Computed values

Q: What does HSE give for Cl3 N1 Sr2 (C2/m)?
A: The computed direct gap E_g^dir is 2.14 eV and the bandgap calculated with spin–orbit coupling (SOC) is 2.08 eV.

Task: estimate the HSE result for Bi3 Se6 Y1 (P2₁/m).
Answer: computed direct gap E_g^dir 1.52 eV, bandgap calculated with spin–orbit coupling (SOC) 0.69 eV and computed smallest same-k valence-to-conduction gap with SOC 0.95 eV

Q: What does HSE give for Al1 Si1 Te1 (R3̄m)?
A: The computed direct gap E_g^dir is 1.93 eV, the bandgap calculated with spin–orbit coupling (SOC) is 1.44 eV and the computed smallest same-k valence-to-conduction gap with SOC is 1.88 eV.

Q: What does r²SCAN+rVV10 give for C₁₄H₁₂N₄O₃ (P1̄)?
A: The computed direct gap E_g^dir is 3.31 eV.